{"formula": "Ru", "sg": "P6_3/mmc", "case": "random substitution of ruthenium by tantalum, N_defects/N_sites = 12.0/100", "xc": "r²SCAN on PBEsol geometries", "approx. Ru share of PDOS(EF) [%]": 91, "approx. Ta share of PDOS(EF) [%]": 9}
{"formula": "amorphous indium-gallium oxide (1:5 In:Ga)", "case": "O atom (bonded to 3 Ga at 1.86 to 1.91 Å) (the higher in coupling of 2 such), non-defective cell, melt-quench realization 8", "xc": "HSE06 on r²SCAN geometries", "remark": "such values missed their lab check; a learned potential made the glass", "oxygen-17 quadrupolar coupling C_Q [MHz]": 6.61}
{"formula": "hydroxylated (001)-oriented monoclinic ZrO2 surface with 7.5 × 10¹⁴ bridging OH/cm²", "case": "band of the O-H stretch of hydrogen-bonded OH bonded to two Zr (the lower in wavenumber of 2 such; one mode per cell) at the reacting site after the step O-H* + MoO2Cl2 → O-MoO2Cl* + HCl, supercell cross-section 1.1 nm²", "xc": "PBEsol", "remark": "the product may have lower forms", "average interatomic distance in the bonds that stretch [Å]": 1.021}
{"formula": "beta-Ga2O3", "sg": "C2/m", "case": "Pb_Ga center, octahedrally coordinated Ga site, q = +1, defect density 1e20 cm⁻³, without phonon-carrier scattering", "xc": "r²SCAN + T-matrix and Boltzmann transport", "remark": "this method missed its lab check on dopants that give free carriers; the defect's scattering is probably a little low; the longest shear waves are probably too slow", "average phonon-defect scattering rate at 1 THz [ns⁻¹]": 0.66}
{"formula": "diffusion of the Si vacancy along the coincidence interface of tetragonal MoSi2(110) with Si-terminated 3C-SiC(111)", "case": "matched at 4:9 surface cells, rotated by 0.1°, SiC strained by -2% and -2.3%", "xc": "r2SCAN", "remark": "this method missed its lab check; an idealized interface", "migration barrier in the easiest direction minus the bulk's, plus the segregation energy [eV]": -0.19}
{"formula": "CH3CH(CH3)OH* → CH3C(CH3)OH* + H* on Mo(110) already carrying 2.7 × 10¹⁴ CH2CHCH2/cm²", "case": "cell cross-section 1.12 nm^2", "xc": "optB88-vdW//rev-vdW-DF2", "remark": "the same calculation in rev-vdW-DF2 missed its lab check on clean surfaces' barriers", "forward activation barrier from the adsorbed reactant [eV]": 1.23, "apparent activation energy relative to the gas-phase reactant [eV]": 0.41, "ΔETS relative to the clean surface (gas-phase reference for both) [eV]": 0.54}
{"formula": "the reaction Rh(C2H4)2(acac)* → Rh(CH3C(O)CHC(CH2)O)(C2H4)2* + H* on Rh(111) precovered with 7.6 CO per nm²", "case": "1.57 nm² cell, acac: acetylacetonate", "xc": "rev-vdW-DF2", "remark": "this method missed its lab check on clean surfaces' barriers; any barrier to entering the layer is left out", "apparent activation energy relative to the gas-phase reactant [eV]": -1.21}
{"formula": "amorphous gallium-zinc oxide (1:1 Ga:Zn)", "case": "Zn atom (bonded to 4 O; to 3 O without the defect; 3.67 Å from the defect) at an O vacancy (charge 0; the missing O was bonded to 2 Ga and 1 Zn; nearest metals Ga at 1.5 Å, Ga at 1.7 Å, Ga at 3.5 Å, Ga at 3.6 Å and Zn at 3.6 Å)", "xc": "r2SCAN", "remark": "not checked against measurements; a learned potential made the glass; includes a lasting rearrangement of the glass; with the core hole its sign may differ", "initial-state chemical shift of the Zn 1s binding energy from its mean in the defect-free film [eV]": -0.08, "initial-state Zn 1s core-level binding energy shift relative to the same atom in the defect-free structure [eV]": -0.77}
{"formula": "an O vacancy in amorphous In-Si oxide (In:Si = 5:1)", "case": "mean over 12 sites with 2 In + 1 Si around the O site", "xc": "HSE06", "remark": "a learned potential made the glass; probably too shallow; leaves out levels buried in the valence band; some of its traps are shallow in r2SCAN, and may ionise in a larger cell", "position of the filled Kohn-Sham defect state relative to the CBM, q = 0 [eV]": -1.46}
{"formula": "wurtzite AlN with 12.5% Ga and 12.5% Y on the cation sublattice", "case": "cell relaxed to zero stress, single Al36Ga6Y6N48 SQS, lowest-energy polarization inversion path found with no imposed uniformity, 48 f.u.", "xc": "LDA", "remark": "not checked against measurements", "ferroelectric switching barrier [meV per formula unit]": 74.1}
{"formula": "β-Si3N4", "sg": "P6_3/m", "case": "(Ge_Si + Ge_Si) complex, total magnetic moment 0 μB for q = 0 and 1 μB for q = -1", "xc": "HSE06", "remark": "one charge is never the lowest (negative U); the pair isn't bound at some charges; from an extrapolated curve; such values missed their lab check", "structural relaxation energy of the q = -1 state from the atomic positions of the q = 0 state [eV]": 1.40, "Huang–Rhys factor in charge state -1, starting from the geometry of charge state 0": 32}
{"formula": "Cu2 O1", "sg": "Pn-3m", "case": "Nb_Cu center", "xc": "DD-RSH-CAM", "remark": "this charge state isn't settled", "d_min(Nb–O), q = 0 [Å]": 1.74, "off-center displacement of Nb (charge state 0) [Å]": 0.17}
{"formula": "NiSi2", "sg": "Fm-3m", "case": "Os on Ni's site", "xc": "r2SCAN", "remark": "not checked against measurements", "solution energy of Os relative to bulk Os and bulk Ni [eV]": -0.34}
{"formula": "InGaZnO4", "sg": "P2/m", "case": "Tc on Ga's site, Ga and Zn ordered in rows, charge +1, spin 3/2, about Cs symmetry, nucleus: In with 6 O at 2.15 to 2.32 Å, 3.72 Å from the atom with the most spin", "xc": "DD-PBE0 on HSE06 geometries", "¹¹⁵In nuclear quadrupole coupling constant [MHz]": 234, "Voronoi spin population of the atom [electrons]": 0.004}
{"formula": "GaF3(01-12) with one added GaF3 unit", "case": "reaction Ga(C2H5)* + 2 F* → GaF2(C2H5)(g) at the added Ga atom (originally bonded to 6 F), 2.01 nm² cell", "xc": "ωB97M-V//r²SCAN+rVV10", "remark": "not checked against measurements", "desorption energy (E_des) of the etch product [eV]": 2.88}
{"formula": "product complex of the gas-phase abstraction Cu(acac)2 + O → Cu(CH3C(O)CHC(CH2)O)(acac) + OH", "case": "quartet; acac: acetylacetonate", "xc": "PW6B95-D3(BJ)//ωB97X-D3(BJ)", "remark": "not checked against measurements", "enthalpy relative to the separated reactants at 298 K [kJ/mol]": -71.5}